{"formula": "tungsten ditelluride", "case": "2D sheet, biaxial strain ε∥ = -1%", "xc": "HSEsol", "remark": "doubtful: the step to a band edge, which was taken from another method's bands, may not hold here", "theoretical direct gap Eg,dir [eV]": 1.883}
{"formula": "potassium nickel trifluoride", "sg": "I4/mcm, #140", "xc": "PBEsol+U", "remark": "not the ground state", "maximum spin magnetic moment on a single atom [μ_B]": 1.889, "expt.": "KNiF3 (cubic, Pm-3m): ordered moment 2.2 μB (for Ni, 4.2 K)"}
{"formula": "Ge₂VAsS₅", "sg": "P3m1, #156", "xc": "rVV10", "theoretical energy band gap [eV]": 0.00}
{"formula": "Mn₂VSbTe₅", "case": "2D sheet, biaxial strain ε∥ = +2%", "xc": "DFT-PBE", "density of electronic states g(E) within roughly 0.2 eV on either side of the Fermi level [states/eV per atom]": 0.521, "DOS spin polarization near EF [%]": 53.20, "maximum spin magnetic moment on a single atom [μ_B]": 4.119}
{"formula": "GeBiSbS₄", "sg": "I-4m2, #119", "xc": "DFT-PBEsol", "average volume per atom [Å^3/atom]": 23.4}
{"formula": "ordered Cd₀.₅Zn₀.₅Te", "sg": "P3m1, #156", "xc": "MACE-MPA-0+D3(BJ) (machine-learned potential)", "remark": "without LO-TO splitting", "highest phonon wavenumber at q = 0 (without LO–TO splitting) [cm^-1]": 169}
{"formula": "NiRu₂Zn", "sg": "P4/mmm, #123", "xc": "DFT-PBEsol", "density of electronic states g(E) within roughly 0.2 eV on either side of the Fermi level [states/eV per atom]": 1.288, "average Fermi velocity [10⁵ m/s]": 3.109, "isotropic shear modulus μ (Hill approximation) [GPa]": 55.97, "Young's modulus (Voigt–Reuss–Hill average) [GPa]": 155.9, "C11 [GPa]": 333.9, "C12 [GPa]": 208.5}
{"formula": "PtCu", "sg": "P4/mmm, #123", "case": "at 6 GPa", "xc": "DFT-PBEsol", "lattice constant a [angstrom]": 2.712, "c lattice constant [angstrom]": 3.520, "density [g/cm³]": 16.59, "average nearest-neighbor distance [angstrom]": 2.603, "minimum distance from Pt to its nearest neighbors [angstrom]": 2.603, "maximum distance from Pt to its first-shell neighbors [angstrom]": 2.712, "expt.": "PtCu (rhombohedral mineral, R-3m) at ambient pressure: density 15.63 g/cm³ (calculated from X-ray cell)"}
{"formula": "ZrS2", "sg": "P21/c", "case": "+0.75% uniaxial strain along [001]", "xc": "DFT-PBEsol", "electron effective mass [mₑ]": 0.54}
{"formula": "B2 rhodium aluminide", "sg": "Pm-3m, #221", "xc": "DFT-PBEsol", "C44 [GPa]": 120.4, "Poisson's ratio νH in the Hill approximation": 0.297, "polycrystalline P-wave velocity [km s⁻¹]": 6.498, "isotropic aggregate VS [km s⁻¹]": 3.492, "Debye temperature from elastic constants [K]": 491.9, "direction-averaged Drude plasma frequency [eV]": 4.855}
{"formula": "ordered RuGe₀.₅Si₀.₅", "sg": "P2₁, #4", "case": "-1.6% strain applied along the [010] axis", "xc": "MACE-MPA-0 (machine-learned potential)", "average volume per atom [Å^3/atom]": 13.9}
{"formula": "HfOs", "sg": "Pm-3m", "case": "+2% biaxial strain in the (111) plane, other dimensions held", "xc": "DFT-PBE", "theoretical energy band gap [eV]": 0.00}